formula	space group	case	functional	result
Ge3Si3N8	R3	neutral Ge vacancy, 28-atom cell	GGA-PBE	net spin moment of the cell 4 μB
L12 Pd3Au	-	-	GGA-PBEsol	volume 15.1 Å³ per atom